{"formula": "double perovskite UZnSr2O6", "xc": "DFT-r2SCAN", "density ρ [g/cm^3]": 6.89, "energy relative to competing phases [meV/atom]": 35, "cohesive energy [eV/atom]": 5.77}
{"formula": "TlLuS2", "sg": "R-3m", "xc": "r2SCAN+rVV10", "density ρ [g/cm^3]": 7.49, "energy relative to competing phases [meV/atom]": -44, "cohesive energy [eV/atom]": 4.96}
{"formula": "NiNaSe", "sg": "P4/nmm, tetragonal", "xc": "r2SCAN+rVV10", "density ρ [g/cm^3]": 5.10, "energy relative to competing phases [meV/atom]": 148, "cohesive energy [eV/atom]": 3.52, "total density of states (TDOS) at EF [per eV per atom]": 0.22}
{"formula": "CoI3O9", "sg": "R3, rhombohedral", "xc": "r2SCAN+rVV10", "density ρ [g/cm^3]": 4.28, "energy relative to competing phases [meV/atom]": 80, "cohesive energy [eV/atom]": 3.13}
{"formula": "ScAsO3", "sg": "R3m", "xc": "r2SCAN+rVV10", "density ρ [g/cm^3]": 3.89, "cohesive energy [eV/atom]": 5.74}
{"formula": "ScFeMnO4", "sg": "P4122, tetragonal", "xc": "DFT-r2SCAN", "density ρ [g/cm^3]": 4.59, "energy relative to competing phases [meV/atom]": 20, "cohesive energy [eV/atom]": 5.86}
{"formula": "NiLi2H6", "sg": "Fm-3m, cubic", "xc": "DFT-r2SCAN", "density ρ [g/cm^3]": 2.02, "cohesive energy [eV/atom]": 2.68}
{"formula": "full-Heusler Pd2MgSb", "xc": "DFT-r2SCAN", "density ρ [g/cm^3]": 8.72, "cohesive energy [eV/atom]": 3.71, "total density of states (TDOS) at EF [per eV per atom]": 0.30}